Simulation summary

| Crystal | Space group | Case | Functional | Remark | Result |
|---|---|---|---|---|---|
| TaRh2 | Pnma | (001) surface, 4.1 Å film | DFT-HSE06 | - | density of states within about 0.2 eV of the Fermi level 0.461 states/eV per atom |
| rutile TiO₂ | P4₂/mnm | Re at the Ti position (ReTi), site fraction 1/16 | GW (G0W0@r²SCAN) | - | calculated gap between filled and empty levels 1.531 eV |
| trigonal Sn₂PbS₃(112̄0) surface | P3̄m1 | 8.2-Å-thick slab | sX-LDA | - | electron affinity 3.62 eV |
| orthorhombic RuPuB₄ | Cmmm | - | DFT-HSE06 | not the ground state | density of states within about 0.4 eV of the Fermi level 0.120 states/eV per atom; spin polarisation near the Fermi level 25.53 %; largest spin moment on one atom 4.406 μB |
| orthorhombic Ni₃La₃Ge₂ | Cmcm | - | HISS | - | calculated band gap 0.00 eV |
| rhombohedral Cd₃MgSeTe₃ | R3m | neutral native Cd interstitial (Cdᵢ), 32-atom host supercell, chemical potentials taken from the elemental phases | vdW-DF3-opt2 | doubtful: it includes the strain energy of another functional's geometry | formation energy 1.85 eV |
| rhombohedral SnMgSi₂O₆ | R3 | sheet, 2-layer-thick film | r²SCAN-L | doubtful | electron affinity 0.70 eV |
| monoclinic ZnSr₂NAs(010) surface | P2₁/m | 8.0-Å-thick slab | DFT-PBEsol | - | electron affinity 2.73 eV |
| cubic BaB₆ | Pm3̄m | neutral Ba vacancy (VBa), 56-atom cell, Ba-rich growth conditions | PET-OMat-S (machine-learned potential) | - | formation energy 4.55 eV |
| orthorhombic Cu₂Ag₂Co | Fmmm | - | DFT-PBEsol | - | net magnetic moment 0.31 μB per atom |
| Cd2Hg2Se3Te | P3m1 | neutral H interstitial, 32-atom cell | DFT-r2SCAN | - | largest shift of a host atom 0.743 Å |
| pyrite-type PdSe₂(001) surface | - | 6.2-Å-thick slab | DFT-r2SCAN | - | ionization potential 5.27 eV |
| monoclinic ZnCd₄S₃Se₂ | Cm | neutral Se vacancy (VSe) (next to 4 Cd), 30-atom host supercell, chemical potentials taken from the elemental phases | DFT-r2SCAN | - | formation energy 2.83 eV |
| HfAuAg | P4/nmm | (100) surface, 5.1 Å film | DFT-PBEsol | - | density of states within about 0.2 eV of the Fermi level 0.743 states/eV per atom |
| monoclinic Sn₃Ag₂Se₈(100) surface | C2/m | 12.5-Å-thick slab | N12 | - | work function 5.41 eV |
| CrZrTaC3 | Imm2 | S substituting for C (site 1 of 3), 1 in 15 | DFT-PBEsol | - | lattice constant a 3.148 Å; lattice constant b 4.517 Å; lattice constant c 9.379 Å; mean distance from the doped site to its 6 nearest neighbours 2.427 Å; change in volume per atom 2.752 % |
| tetragonal AuPt₉Nb₂ | P4/mmm | - | HSE12s | - | density of states within about 0.4 eV of the Fermi level 0.325 states/eV per atom |
| rhombohedral AlRhCa₂ | R3m | - | PBEsol+DMFT | - | largest lasting moment of a d shell in the paramagnet 0.000 μB; largest instantaneous moment of a d shell 0.992 μB; mass enhancement of the quasiparticles 1.016 |
| tetragonal Rh₂BaGe₂ | I4/mmm | - | BEEF-vdW | doubtful: it includes the strain energy of another functional's geometry | formation energy -0.73 eV per atom |
| Au6Cu | I4/mmm | - | DFT-PBEsol | doubtful: the cells may differ in a second way, such as a distortion that only some of them made, so their differences needn't come from the stated change | formation energy -0.02 eV per atom |
| güggenite (Cu₂MgO₃) | - | N at the O position (NO) (4-fold site), site fraction 1/24 | DFT-HSE06 | - | substitution energy 3.66 eV |
| triclinic Hf₅C₃Sn₂ | P1̄ | neutral C vacancy (VC) (site 1 of 2), 30-atom host supercell, chemical potentials taken from the elemental phases | DFT-r2SCAN | - | formation energy 3.53 eV |
| monoclinic TiZr₂S₂Se₄ | C2/m | - | r²SCAN+D3(BJ) | - | density 4.801 g/cm³; mean distance to the nearest neighbour 2.561 Å; mean distance from Zr to its 6 nearest neighbours 2.616 Å |
| orthorhombic HgCd₃S₂Te₂ | Amm2 | - | DFT-r2SCAN | - | calculated widest gap near the Fermi level 0.462 eV; calculated gap between filled and empty levels 0.462 eV |